Calculated properties

Q: What does RPBE + harmonic transition-state theory on rescaled rev-vdW-DF2 geometries and vibrations give for outward N diffusion at stepped Ir(211) (adsorbed nitrogen at 9.6 atoms per nm² (7 per cell), only the most loosely bound atom below the surface, moving from its most favorable site between 2.15 and 4.3 Å deep to the most favorable one at most 2.15 Å deep) (remark: not checked against measurements)?
A: The base-10 logarithm of the rate constant in s⁻¹ at 200 °C is -0.6, the base-10 logarithm of the rate constant in s⁻¹ at 300 °C is 1.8 and the base-10 logarithm of the rate constant in s⁻¹ at 400 °C is 3.5.

Task: estimate the RPBE + harmonic transition-state theory on rescaled rev-vdW-DF2 geometries and vibrations result for inward diffusion of N at the Si/Ti-terminated C54-TiSi2(131) surface (axes a < b < c, the most weakly bound atom of an adsorbed layer of 9.5 N atoms/nm² (7 per cell), with the others left on the surface, from its most stable site on the surface to that up to 2.15 Å deep) (remark: not checked against measurements; the layer reconstructs the surface, and other reconstructions may be lower; a lower route may have been missed).
Answer: base-10 logarithm of the rate constant in s⁻¹ at 200 °C -6.0, base-10 logarithm of the rate constant in s⁻¹ at 300 °C -2.6 and base-10 logarithm of the rate constant in s⁻¹ at 400 °C -0.3

Task: estimate the transition-state theory on r2SCAN+rVV10 result for the reaction Ge-Ge + HCl → Ge-Cl + H-Ge of one molecule with one Ge-Ge bond in amorphous GeSe (at one 2.52 Å bond picked as typical, with the attacked Ge bonded to 4 Ge, and the leaving Ge to 2 Se and 2 Ge at angles of 85°, 114° and 120° to the bond) (remark: not checked against measurements; a learned potential made the glass; other bonds change too; may be several orders of magnitude too high; no tunnelling or back reaction).
Answer: log10 of the first-order rate constant in s⁻¹ at 25 °C for a molecule adjacent to the bond -8.1 and lg r at 25 °C (reaction frequency r per bond in s⁻¹, gas uptake equilibrated at 1 bar) -25.4

Q: What does rev-vdW-DF2 + harmonic transition-state theory give for outward hopping of Cl atoms at the Ti₅Si₃(0001) surface with Si/Ti termination (2.1 chlorine atoms per square nanometer, reaching the best surface site from the best buried site no deeper than 2.15 Å) (remark: not checked against measurements; run without spin, though it may be magnetic)?
A: The base-10 logarithm of the rate constant in s⁻¹ at 200 °C is -6.8, the base-10 logarithm of the rate constant in s⁻¹ at 300 °C is -3.4 and the base-10 logarithm of the rate constant in s⁻¹ at 400 °C is -1.0.

Task: estimate the RPBE + harmonic transition-state theory on rescaled rev-vdW-DF2 geometries and vibrations result for nitrogen in-diffusion at Rh(100) (N overlayer of areal density 10.4 nm⁻² (6 atoms per cell), most weakly held atom penetrating from its optimal site on the surface to its optimal site no more than 2.15 Å beneath it, remainder left adsorbed) (remark: not checked against measurements; metastable, as a structure with two adatoms bonded lies lower; a lower route may have been missed).
Answer: base-10 logarithm of the rate constant in s⁻¹ at 200 °C 5.3, base-10 logarithm of the rate constant in s⁻¹ at 300 °C 6.6 and base-10 logarithm of the rate constant in s⁻¹ at 400 °C 7.6